* a free-standing (101) film of 8 cation layers cut from polar orthorhombic (Pca21) HfO2, polar axis c, with 3 × (O replaced by 2 F) on each face per 36 Å² cell: PBEsol on r2SCAN+rVV10 geometries (remark: not checked against measurements) energy of the uncleaved crystal above the bulk monoclinic phase (space group P21/c) 60.0 meV per cation
* isolated slab with 4 metal-atom layers built from bulk ferroelectric Pca21 ZrO₂ in the (101) orientation, without surface passivation, polar axis along [001]: HSE06 on r2SCAN+rVV10 geometries (remark: not checked against measurements) energy of the uncleaved crystal above the bulk monoclinic phase (space group P21/c) 62.7 meV per cation, vacuum level step across the film (positive-polarization side minus negative-polarization side) -1.05 eV
* a free-standing (011) film of 8 cation layers cut from polar orthorhombic (Pca21) Hf0.5Zr0.5O2, polar axis c, Hf and Zr in alternate planes, with 1 × (O²⁻ added on the positive face and O²⁻ taken off on the negative face) per 37 Å² cell: PBEsol on r2SCAN+rVV10 geometries (remark: not checked against measurements) energy of the uncleaved crystal above the bulk monoclinic phase (space group P21/c) 55.2 meV per cation